Computed values

Compound & Symmetry & System & Method & Theoretical energy band gap [eV] \\
\hline
SbNO & Cc & +1% biaxial strain in the (001) plane & DD-r2SCANH & 3.69 \\
Ge$_2$Sn & I$\bar{4}$m2, No. 119 & - & DFT-r2SCAN & 0.00 \\